Calculated properties

LDA gives NbAu (P4/mmm) a lowest zone-center optical phonon frequency (negative if imaginary) of 135.4 cm⁻¹.
PET-OMat-S (machine-learned potential) predicts that Sc<sub>4</sub>Sb<sub>2</sub>PSe (P4/mmm) has a lowest zone-center optical phonon frequency (negative if imaginary) of 66.01 cm⁻¹.
r2SCAN predicts that FePd<sub>2</sub>Al<sub>3</sub> (P4/mmm) has a lowest zone-center optical phonon frequency (negative if imaginary) of 92.34 cm⁻¹.
EAM (force field) predicts that CoCu<sub>3</sub>Ni<sub>4</sub> (P4/mmm) has a lowest zone-center optical phonon frequency (negative if imaginary) of 77.95 cm⁻¹.
MACE-MPA-0 (machine-learned potential) gives ordered Cd<sub>0.125</sub>Zn<sub>0.875</sub>Se (P3m1) a lowest zone-center optical phonon frequency (negative if imaginary) of 22.33 cm⁻¹.
SevenNet-0 (machine-learned potential) gives ScZrTaO<sub>6</sub> (P-31c) a lowest zone-center optical phonon frequency (negative if imaginary) of 42.42 cm⁻¹.
CAM-B3LYP gives ordered CuAl<sub>0.5</sub>In<sub>0.5</sub>O<sub>2</sub> (R-3m) a lowest zone-center optical phonon frequency (negative if imaginary) of 29.74 cm⁻¹.
PET-OMat-S (machine-learned potential) gives RuAuP (F-43m) a lowest zone-center optical phonon frequency (negative if imaginary) of 170.7 cm⁻¹.
HSE06 predicts that Sc<sub>4</sub>Bi<sub>2</sub>PSe (P4/mmm) has a lowest zone-center optical phonon frequency (negative if imaginary) of 45.25 cm⁻¹.
HSE06 gives BaCaScTiO<sub>6</sub> (F-43m) a lowest zone-center optical phonon frequency (negative if imaginary) of -112.7 cm⁻¹.
PET-OMat-S (machine-learned potential) predicts that Fe<sub>2</sub>Pt<sub>7</sub> (P-62m) has a lowest zone-center optical phonon frequency (negative if imaginary) of 62.80 cm⁻¹.
PET-OMat-S (machine-learned potential) gives Ti<sub>3</sub>CoBi (P2<sub>1</sub>/m) a lowest zone-center optical phonon frequency (negative if imaginary) of 64.78 cm⁻¹.
LDA predicts that MoCu<sub>3</sub>Se<sub>4</sub> (P-43m) has a lowest zone-center optical phonon frequency (negative if imaginary) of 64.22 cm⁻¹.
EAM (force field) predicts that TiCuAg (P6/mmm) has a lowest zone-center optical phonon frequency (negative if imaginary) of -49.62 cm⁻¹.
PBEsol gives TaMoW<sub>6</sub> (Cmmm) a lowest zone-center optical phonon frequency (negative if imaginary) of 140.9 cm⁻¹.
PBEsol gives RbScTe<sub>2</sub> (R-3m) a lowest zone-center optical phonon frequency (negative if imaginary) of 67.79 cm⁻¹.
PBEsol predicts that Hf<sub>2</sub>Ti<sub>2</sub>NbN<sub>5</sub> (R-3m) has a lowest zone-center optical phonon frequency (negative if imaginary) of 88.32 cm⁻¹.
MACE-MPA-0 (machine-learned potential) predicts that HfPdPb (F-43m) has a lowest zone-center optical phonon frequency (negative if imaginary) of 105.2 cm⁻¹.
MACE-MPA-0 (machine-learned potential) predicts that Y<sub>3</sub>GaO (Pm-3m) has a lowest zone-center optical phonon frequency (negative if imaginary) of 120.3 cm⁻¹.
PBEsol gives ordered Cd<sub>0.75</sub>Hg<sub>0.25</sub>S<sub>0.25</sub>Se<sub>0.75</sub> (P3m1) a lowest zone-center optical phonon frequency (negative if imaginary) of 22.05 cm⁻¹.
HSE06+D3(BJ) predicts that C5H12N2S (P21/c) (at 2 GPa) has a lowest zone-center optical phonon frequency (negative if imaginary) of 49.17 cm⁻¹.
PET-OMAD-S+D3(BJ) (machine-learned potential) predicts that Rb<sub>3</sub>Cl<sub>2</sub>Br (P-3m1) has a lowest zone-center optical phonon frequency (negative if imaginary) of 56.26 cm⁻¹.
SevenNet-l3i5 (machine-learned potential) predicts that MgBe2Zn2S5 (R3m) has a lowest zone-center optical phonon frequency (negative if imaginary) of 48.33 cm⁻¹.
PET-MAD-S 1.6 (machine-learned potential) gives Mg<sub>3</sub>Pd<sub>4</sub>Ga<sub>2</sub> (P-3m1) a lowest zone-center optical phonon frequency (negative if imaginary) of 68.12 cm⁻¹.
SevenNet-l3i5 (machine-learned potential) predicts that RuTi<sub>2</sub>O<sub>6</sub> (P312) has a lowest zone-center optical phonon frequency (negative if imaginary) of -25.09 cm⁻¹.
PET-OMat-S (machine-learned potential) gives NaTlIn<sub>2</sub>ICl<sub>3</sub> (Pm) a lowest zone-center optical phonon frequency (negative if imaginary) of 21.66 cm⁻¹.
MACE-MPA-0 (machine-learned potential) gives IrSi<sub>2</sub> (C2/m) a lowest zone-center optical phonon frequency (negative if imaginary) of 79.65 cm⁻¹.
PBEsol predicts that CaCr<sub>2</sub>In<sub>4</sub> (I4/mmm) (remark: not the ground state) has a lowest zone-center optical phonon frequency (negative if imaginary) of 58.59 cm⁻¹.
PET-OMat-S (machine-learned potential) predicts that Co5Cu4Ge2Sb (P3m1) has a lowest zone-center optical phonon frequency (negative if imaginary) of 47.18 cm⁻¹.
MACE-MPA-0 (machine-learned potential) predicts that Ba<sub>4</sub>IrSe<sub>6</sub> (R-3c) has a lowest zone-center optical phonon frequency (negative if imaginary) of 23.19 cm⁻¹.
PET-OMAD-S (machine-learned potential) predicts that MgPb<sub>2</sub>Sn<sub>2</sub>Se<sub>5</sub> (R3m) has a lowest zone-center optical phonon frequency (negative if imaginary) of 34.44 cm⁻¹.
PBEsol predicts that La<sub>2</sub>Pt (R-3m) has a lowest zone-center optical phonon frequency (negative if imaginary) of 89.80 cm⁻¹.